Calculated properties

formula & space group & system & functional & remark & result \\
\hline
non-crystalline In-Ga oxide of metal composition In:Ga = 2:1 & - & O atom (bonded to 2 In and 1 Ga; 3.37 Å from the defect) at an O vacancy (charge +2; the missing O was bonded to 2 In and 2 Ga; nearest metals In at 1.8 Å, Ga at 2.1 Å, In at 2.2 Å, Ga at 2.6 Å and Ga at 3.4 Å) & DFT-r2SCAN & not checked against measurements; a learned potential made the glass; includes a lasting rearrangement of the glass; without the cell's charged background, about 0.2 eV higher per unit of positive charge; with the core hole its sign may differ & O 1s XPS binding energy shift (initial-state approximation) referenced to the mean of all O sites in the defect-free film 0.14 eV; initial-state oxygen 1s core-electron binding energy minus that of the same atom without the defect 0.33 eV \\
ferroelectric Pca2_1 ZrO$_{2}$(001) film sandwiched between Mo(110) electrodes under short-circuit conditions & - & 8 cation planes thick, bcc Mo strained to fit the film, abrupt single-domain model, polarization counted from cubic fluorite, with 1 O added for each outermost cation at its top interface, polarized away from the top interface & RPBE on r2SCAN+rVV10 geometries & not checked against measurements; an energy is sensitive to the k-mesh; includes any change in the interface's reconstruction & formation energy of the O-rich interface from the stoichiometric one, referenced to O$_{2}$ at 0 K without correction -3.19 eV per O added \\
non-crystalline In-Ga oxide of metal composition In:Ga = 1:5 & - & O atom (bonded to 3 Ga; 1.87 Å from the defect) at interstitial H (charge -1; as a hydroxyl; nearest metals Ga at 2.5 Å, Ga at 2.5 Å, Ga at 2.6 Å, Ga at 2.6 Å and Ga at 3.0 Å) & HSE06 on r2SCAN geometries & such values missed their lab check; a learned potential made the glass; metals trap two of the electrons, and in HSE06 such forms are almost never as stable as charge +1 & C_Q(¹⁷O) 3.65 MHz \\
monoclinic hafnium dioxide & - & tin atom occupying a hafnium lattice site complexed with nitrogen in an interstitial position, charge 0, spin 1/2, about C1 symmetry, nucleus: Sn with 5 O at 2.02 to 2.14 Å and 1 N at 2.09 Å, part of the defect, 2.09 Å from the atom with the most spin & PBEsol on HSE06 geometries & the isotropic part lacks core polarization & isotropic component of the tin-119 hyperfine tensor 181 MHz; anisotropic ¹¹⁹Sn hyperfine coupling constant b (A∥ = a + 2b) 4.89 MHz \\
α-cristobalite SiO$_{2}$(101) surface with 4.9 single silanol groups per nm² & - & band of the O-H stretch of weakly hydrogen-bonded OH bonded to Si (the lower in wavenumber of 2 such; 2 modes per cell) at the reacting site before the step O-H* + Mo(NtBu)2(NMe2)2 → O-Mo(NtBu)2(NMe2)* + HNMe2, supercell cross-section 1.6 nm² & DFT-PBEsol & - & bond length averaged over the stretching bonds 0.985 Å \\
lone Hf adatom on stepped Cu(111) at the B step (triangular microfacet) & - & - & r2SCAN+rVV10 & the adatom is metastable, as it's lower once it enters or rearranges the surface & nearest-neighbor Cu distance at the step foot 2.53 Å; net Bader charge at the bottom of the step 1.30 e; absolute Hirshfeld spin magnetic moment at the base of the step 0.00 μ_B \\
amorphous mixed oxide of indium, gallium and zinc in the atomic proportions 1:3:2 & - & O atom (bonded to 1 In, 1 Ga and 2 Zn at 1.83 to 2.16 Å), quenched sample no. 6, free of defects & r2SCAN with semicore states & such values missed their lab check; a learned potential made the glass & C_Q(¹⁷O) -2.36 MHz \\
wurtzite aluminium nitride & P6$_{3}$mc & sulfur atom occupying a nitrogen lattice site complexed with the nitrogen self-interstitial, charge 0, Cs symmetry, local vibrational mode: the highest of 2, shared by the defect's S and N & DFT-r2SCAN & may lie within the host's longitudinal optical band & harmonic vibrational frequency 946 cm⁻¹; vibrational wavenumber in the harmonic approximation using a cell with 72 sites and a single k point 939 cm⁻¹; localised-mode wavenumber in the harmonic approximation for ¹⁵N rather than ¹⁴N on the defect's N site 928 cm⁻¹; harmonic frequency with ³⁴S substituted for the defect's ³²S 939 cm⁻¹ \\
C$_{5}$H$_{7}$O$_{2}$⁻ binding to [Co(H$_{2}$O)$_{6}$]³⁺ in water to give [Co(C$_{5}$H$_{7}$O$_{2}$)(H$_{2}$O)$_{4}$]²⁺ with release of 2 H$_{2}$O & - & ligand, in any protonation state: acetylacetonate & r2SCAN-D4/SMD//B3LYP-D4 with 12 explicit outer waters & the same calculation in ωB97M-V/SMD missed its lab check; the method's mean absolute error on like measurements is 2.9 log units & common logarithm of the equilibrium binding constant at 25 °C 20.3 \\
shorted capacitor of wurtzite AlN (0001) on Pt(111) and under Ti-ended TiN(111) & - & 8 cation planes thick, fcc Pt and rock-salt TiN strained to fit the film, abrupt single-domain model, polarized away from the top interface, at the interface that the polarization points toward & r2SCAN+rVV10 & not checked against measurements & interface distance d from the film's terminal cations to the electrode's first atomic layer 2.36 Å; vertical buckling in the electrode's terminating layer at the interface 0.16 Å; total Bader charge in the interface-side half of the electrode slab -6.97 e/nm²; mean Bader charge on the outermost nitrogen atoms of the film -2.36 e; maximum protrusion of film nitrogen beyond the film's outermost cations -0.65 Å \\
top-layer SnSSe (Se-Sn-S from the bottom) over bottom-layer GaSe, AbbA CbA stacking & - & stacking listed bottom to top, anions in uppercase, layers strained to a common in-plane lattice constant & HSE06 on r2SCAN+rVV10 geometries & not checked against measurements & computed band gap 1.34 eV \\
Ga$_{2}$O$_{3}$ (amorphous) & - & Ga atom (neighbours O at 1.89, 1.91, 1.91, 1.96 and 2.05 Å; nearest metal Ga at 2.86 Å; 2.16 Å from the defect) at an O vacancy (charge +2; the missing O was bonded to 4 Ga; nearest metals Ga at 2.1 Å, Ga at 2.2 Å, Ga at 2.3 Å, Ga at 2.5 Å and Ga at 3.4 Å) & DFT-r2SCAN & not checked against measurements; a learned potential made the glass; without the cell's charged background, about 0.2 eV higher per unit of positive charge; with the core hole its sign may differ & Ga 1s XPS binding energy shift (initial-state approximation) referenced to the mean of all Ga sites in the defect-free film 0.62 eV; initial-state gallium 1s core-electron binding energy minus that of the same atom without the defect 0.81 eV \\
gaseous InCl2(Me-amd) & - & name: dichloro(N,N'-dimethylacetamidinato)indium & G0W0@ωB97X-D3(BJ)//ωB97X-D3(BJ) & - & vertical ionization energy from occupied level 1 (counted from the HOMO, degenerate levels as one) 8.8 eV \\
GaSb & F-43m & in shear on (110) along [1-10], other stresses relaxed & DFT-r2SCAN & on a k-mesh that may miss the band edges & computed band gap at 17.5% shear strain 0.00 eV; computed band gap at 21% shear strain 0.00 eV; computed band gap at 24.5% shear strain 0.00 eV; computed band gap at 28% shear strain 0.00 eV; computed band gap at 31.5% shear strain 0.00 eV; computed band gap at 35% shear strain 0.00 eV \\
β-Si$_{3}$N$_{4}$(10$\bar{1}$0) with surface group densities of 4.5 nm⁻² for NH$_{2}$ and 4.5 nm⁻² for NH & - & etch step (*N)2SiF2 + HF(g) + HF(g) → (*N)SiF3 + *NH + HF(g) (HF breaking the Si-N back bond, with a second HF as the proton's relay; once the site has reacted with 1 HF), supercell cross-section 1.32 nm² & r2SCAN+rVV10 & - & change in zero-point energy from the separated reactants to the transition state 0.15 eV; ZPE correction to the reaction energy (separated reactants → separated products) 0.13 eV \\
cubic zinc telluride & F$\bar{4}$3m & hydrogen in an interstitial position, defect charge -1, carrier-phonon scattering not included & r2SCAN + T-matrix and Boltzmann transport & this method missed its lab check on dopants that give free carriers; the defect's scattering is probably a little low; rough, as an atom is too loosely held to be harmonic & defect concentration at which κ$_{latt}$(300 K) is 10% below its defect-free value 1.7e+18 per cm³; defect concentration at which κ$_{latt}$(300 K) is 50% below its defect-free value 5.2e+19 per cm³ \\